Calculated properties

[PBEsol+SOC] Pt2Cu3 (No. 166): calculated band gap = 0.00 eV
[r²SCAN-L] VTe2 (No. 187), +2% equibiaxial strain in (0001): net spin moment = 0.33 Bohr magnetons per atom
[HSEsol] Zr2Ta2CN (No. 10): average volume per atom = 14.7 Å³/atom
[hybrid DFT (HSE06)] MgSe (No. 160), uniaxially strained by +0.8% along [1-100]: calculated band gap = 3.63 eV; vs experiment: unstrained MgSe (zinc blende, F-43m): band gap 4.05 eV (300 K)
[DFT-PBEsol] Ba2BiSbO5 (P21): mean electronic dielectric constant ε∞ = 5.347, orientationally averaged refractive index in the long-wavelength limit = 2.312
[SCAN+rVV10] LaOsSi3 (No. 107), -1% equibiaxial strain in (001): DOS within ~0.2 eV of EF = 0.344 states/eV per atom, strain-induced change in total energy = 2.637 meV per atom, average in-plane normal stress (+ tensile, − compressive) = -2.366 GPa
[hybrid DFT (HSE06)] TlSbF4 (No. 5), +1% equibiaxial strain in (001) (remark: without LO-TO splitting): top zone-centre optical mode = 533 cm⁻¹
[DFT (r2SCAN)] BeZn3Te4 (I-42m), -1% biaxial strain in the (001) plane: strain component in the direction normal to (001) = 1.002 %
[DFT-PBEsol] Sr4OSe3 (No. 47): calculated smallest direct gap = 1.695 eV
[DFT (r2SCAN)] KLiGeF6 (No. 149): electron effective mass = 0.70 m0
[hybrid DFT (HSE06)] Ta2VB4 (Immm): DOS within ~0.2 eV of EF = 0.269 states/eV per atom, modulus of rigidity (Hill average) = 227.2 GPa, E_Hill = 546.0 GPa, ν_VRH = 0.201, polycrystalline P-wave velocity = 7.393 km s⁻¹, transverse acoustic velocity vT in polycrystalline form = 4.522 km s⁻¹
[DFT-PBEsol] W5Ta4 (C2/m), on the lattice of W5Mo4: DOS within ~0.2 eV of EF = 0.500 states/eV per atom
[DFT (r2SCAN)] CoPt2Ni (No. 10): net spin moment = 0.85 Bohr magnetons per atom
[DFT (r2SCAN)] LaHg3Al (I4mm), -0.5% biaxial strain in the (001) plane: average volume per atom = 24.0 Å³/atom
[hybrid DFT (HSE06)] Heusler FeCo2Sn (Fm-3m): ΔEf = -0.23 eV/atom
[HSE12] Ti3C2Ga (P63/mmc): DOS within ~0.4 eV of EF = 0.208 states/eV per atom
[MGGAC] BiCuO4 (No. 65), +1% equibiaxial strain in (001), other strain components zero: calculated band gap = 0.00 eV
[LDA (VWN)] MgSnF6 (Fm-3m): electron effective mass = 0.59 m0
[DFT-PBEsol] Au2GaAlO4 (Pmma): K0 = 183 GPa
[DFT (r2SCAN)] Sr2AgSb (R-3m): calculated smallest direct gap = 0.476 eV
[DFT (LDA)] In2Ga2N3As (No. 25), +2.4% equibiaxial strain in (010): average volume per atom = 16.0 Å³/atom
[DFT-PBEsol] C15 NbCo2 (No. 227), uniaxially strained by +2% along [111] (remark: without LO-TO splitting): top zone-centre optical mode = 363 cm⁻¹
[PET-OMAD-S (machine-learned potential)] ScGaN2 (No. 8) (remark: without LO-TO splitting): top zone-centre optical mode = 685 cm⁻¹
[hybrid DFT (HSE06)] V2Ta (P-3m1): calculated band gap = 0.00 eV; vs experiment: V2Ta (C-15, Fd-3m): band gap 0 eV (a metal, no gap)